Calculated properties

We ran DFT-HSE06 on La-site Y (YLa) (7-fold site) in AuLa3S6 [P-1] (substituted fraction x = 1/9) and found that its substitutional energy is 0.32 eV.
When S substituting for As (site 2 of 5) in In4Al3P2As5 [P1] (1 in 10) is calculated with DFT (LDA) (remark: doubtful: it includes the strain energy of another functional's geometry), the substitutional energy is -0.21 eV.
We ran MS-B86bl on Ta-site Hf (HfTa) in MoW6Ta [P4/mmm] (substituted fraction x = 1/4) (remark: doubtful: it includes the strain energy of another functional's geometry) and found that its substitutional energy is 0.34 eV.
When Te-site Se (SeTe) (site 5 of 7) in ZnCd5MgTe7 [R3m] (substituted fraction x = 1/21) is calculated with DFT-r2SCAN, the substitutional energy is -0.45 eV.